Simulation summary

Within MACE-MPA-0 (machine-learned potential), orthorhombic GaBAsSb (space group Pmm2) (remark: doubtful: it relaxed to a cell whose proportions differ from the given one's by over 8%) is found to have a mean atomic volume of 20 Å3/atom. trigonal ordered AlP₀.₅As₀.₅ (space group P3m1) (at 1.5 gigapascals) was studied in DFT (PBE), where its mean atomic volume equals 22 Å3/atom.